Formula & Symmetry & System & Method & Result \\
\hline
As2CdSi & Pna21, no. 33 & carriers: holes & DFT-HSE06 & minimum effective mass of holes over all directions at the HSE06 level 0.16 m_0; largest principal hole effective mass (HSE06) 0.95 m_0; assured m*_DOS,h (HSE06) 0.43 m_0; hole Fermi surface complexity factor (HSE06) 1.3; assured Nv*K* for holes (HSE06) 1.3; smallest HSE06-calculated vertical energy distance from the hole band to the next band near the VB edge 0.09 eV \\
orthorhombic MgGeN2 & Pna21 & carriers: holes & DFT-HSE06 & minimum effective mass of holes over all directions at the HSE06 level 0.46 m_0; largest principal hole effective mass (HSE06) 3.08 m_0; assured m*_DOS,h (HSE06) 1.52 m_0; hole Fermi surface complexity factor (HSE06) 1.8; assured Nv*K* for holes (HSE06) 1.8; smallest HSE06-calculated vertical energy distance from the hole band to the next band near the VB edge 0.05 eV \\
Be2MgTe5Zn2 & C2, no. 5 & carriers: holes & DFT-HSE06 & minimum effective mass of holes over all directions at the HSE06 level 0.44 m_0; largest principal hole effective mass (HSE06) 0.61 m_0; assured m*_DOS,h (HSE06) 0.60 m_0; hole Fermi surface complexity factor (HSE06) 1.3; assured Nv*K* for holes (HSE06) 1.3; smallest HSE06-calculated vertical energy distance from the hole band to the next band near the VB edge 0.03 eV \\
CH3NH3TlGe2Cl5F & P1 & carriers: holes & DFT-HSE06 & minimum effective mass of holes over all directions at the HSE06 level 0.40 m_0; largest principal hole effective mass (HSE06) 1.42 m_0; assured m*_DOS,h (HSE06) 0.82 m_0; hole Fermi surface complexity factor (HSE06) 1.2; assured Nv*K* for holes (HSE06) 1.2; smallest HSE06-calculated vertical energy distance from the hole band to the next band near the VB edge 0.76 eV \\
BaIr2S4 & P21/m, no. 11 & carriers: holes & DFT-HSE06 & minimum effective mass of holes over all directions at the HSE06 level 0.86 m_0; largest principal hole effective mass (HSE06) 1.85 m_0; assured m*_DOS,h (HSE06) 3.55 m_0; hole Fermi surface complexity factor (HSE06) 7.2; assured Nv*K* for holes (HSE06) 5.9; smallest HSE06-calculated vertical energy distance from the hole band to the next band near the VB edge 0.00 eV \\
Mg3ZnO4 & I4/mmm & carriers: holes & DFT-HSE06 & minimum effective mass of holes over all directions at the HSE06 level 0.55 m_0; assured m*_DOS,h (HSE06) 2.66 m_0; hole Fermi surface complexity factor (HSE06) 7.3; assured Nv*K* for holes (HSE06) 6.0; smallest HSE06-calculated vertical energy distance from the hole band to the next band near the VB edge 0.74 eV \\
As2Ca2Mg3P2Zn & Pm, no. 6 & carriers: holes & DFT-HSE06 & minimum effective mass of holes over all directions at the HSE06 level 0.47 m_0; largest principal hole effective mass (HSE06) 0.83 m_0; assured m*_DOS,h (HSE06) 0.58 m_0; hole Fermi surface complexity factor (HSE06) 1.0; assured Nv*K* for holes (HSE06) 1.0; smallest HSE06-calculated vertical energy distance from the hole band to the next band near the VB edge 0.04 eV \\
CdBeTe2 & Pna21 & carriers: holes & DFT-HSE06 & minimum effective mass of holes over all directions at the HSE06 level 0.35 m_0; largest principal hole effective mass (HSE06) 1.06 m_0; assured m*_DOS,h (HSE06) 0.47 m_0; hole Fermi surface complexity factor (HSE06) 0.9; assured Nv*K* for holes (HSE06) 0.9; smallest HSE06-calculated vertical energy distance from the hole band to the next band near the VB edge 0.06 eV \\
PbSe4Sr3 & Pm-3m, no. 221 & carriers: holes & DFT-HSE06 & minimum effective mass of holes over all directions at the HSE06 level 0.14 m_0; largest principal hole effective mass (HSE06) 0.14 m_0; assured m*_DOS,h (HSE06) 0.13 m_0; hole Fermi surface complexity factor (HSE06) 0.8; assured Nv*K* for holes (HSE06) 0.8; smallest HSE06-calculated vertical energy distance from the hole band to the next band near the VB edge 1.15 eV \\
ordered BeSe0.75S0.25 & Pmn21, no. 31 & carriers: holes & DFT-HSE06 & minimum effective mass of holes over all directions at the HSE06 level 0.48 m_0; largest principal hole effective mass (HSE06) 1.20 m_0; assured m*_DOS,h (HSE06) 0.61 m_0; hole Fermi surface complexity factor (HSE06) 0.9; assured Nv*K* for holes (HSE06) 0.9; smallest HSE06-calculated vertical energy distance from the hole band to the next band near the VB edge 0.09 eV \\
Cu2GeS2Se2Sr & P3121, no. 152 & carriers: holes & DFT-HSE06 & minimum effective mass of holes over all directions at the HSE06 level 0.70 m_0; largest principal hole effective mass (HSE06) 5.66 m_0; assured m*_DOS,h (HSE06) 1.08 m_0; hole Fermi surface complexity factor (HSE06) 1.1; assured Nv*K* for holes (HSE06) 1.1; smallest HSE06-calculated vertical energy distance from the hole band to the next band near the VB edge 0.02 eV \\
Be2S3SeZn2 & Pmn21, no. 31 & carriers: holes & DFT-HSE06 & minimum effective mass of holes over all directions at the HSE06 level 0.31 m_0; largest principal hole effective mass (HSE06) 1.86 m_0; assured m*_DOS,h (HSE06) 0.90 m_0; hole Fermi surface complexity factor (HSE06) 1.5; assured Nv*K* for holes (HSE06) 1.5; smallest HSE06-calculated vertical energy distance from the hole band to the next band near the VB edge 0.22 eV \\
P2Zn & P41212, no. 92 & carriers: holes & DFT-HSE06 & minimum effective mass of holes over all directions at the HSE06 level 0.40 m_0; largest principal hole effective mass (HSE06) 0.83 m_0; valence-band DOS effective mass md* from HSE06 1.63 m_0; assured m*_DOS,h (HSE06) 1.63 m_0; hole Fermi surface complexity factor (HSE06) 4.3; assured Nv*K* for holes (HSE06) 4.3 \\
Be3MgS2Se3Zn & Cmc21, no. 36 & carriers: holes & DFT-HSE06 & minimum effective mass of holes over all directions at the HSE06 level 0.26 m_0; assured m*_DOS,h (HSE06) 1.21 m_0; hole Fermi surface complexity factor (HSE06) 2.6; assured Nv*K* for holes (HSE06) 2.6; smallest HSE06-calculated vertical energy distance from the hole band to the next band near the VB edge 0.41 eV \\